Computed values

Task: estimate the r2SCAN+rVV10 result for Pd$_{15}$Se$_{2}$ in P$\bar{4}$m2 (remark: the magnetic order is undecided).
Answer: net spin moment 0.21 μ_B/atom

Q: What does r2SCAN meta-GGA give for RhPt$_{2}$As$_{4}$P$_{2}$ in Pbca (slab: large)?
A: The r2SCAN adsorption energy of H relative to that of S is -0.39 eV.

Task: estimate the GGA-PBEsol result for the (213) surface of Ta3Re4Al in I4/mmm.
Answer: electron work function 4.33 eV

Task: estimate the r2SCAN meta-GGA result for the (013) surface of ZrMnGe in Pnma.
Answer: electron work function 3.93 eV